| Crystal | Space group | Case | Theory | e²qQ/h of ²⁷Al [MHz] | net unpaired spin inside the atomic Voronoi polyhedron [electrons] |
|---|---|---|---|---|---|
| alpha-Al2O3 | R-3c | Ca on Al's site next to N on O's site, charge -1, spin 1/2, about C1 symmetry, nucleus: Al with 5 O at 1.87 to 1.99 Å and 1 N at 1.90 Å, 1.9 Å from the atom with the most spin | DD-PBE0 on HSE06 geometries | -5.05 | 0.001 |
| wurtzite AlN | P63mc | Sc on Al's site next to Si on Al's site, charge 0, spin 1/2, about C1 symmetry, nucleus: Al with 4 N at 1.87 to 1.94 Å, 2.97 Å from the atom with the most spin | r²SCAN on HSE06 geometries | -3.26 | 0.098 |